Task: estimate the r2SCAN+rVV10 result for the yttrium zirconium sulfide Y2ZrS5 [Cmcm, #63].
Answer: nearest neighbours (Zr–S) 2.47 Å and nearest neighbours (Y–S) 2.65 Å